Simulation summary

We ran GGA-PBE on Nb$_2$AsP (Imm2) (remark: doubtful) and found that its DOS near E$_F$ (about ±0.2 eV) is 0.175 states/eV per atom and its mean magnitude of the group velocity on the Fermi surface is 3.098 10⁵ m/s.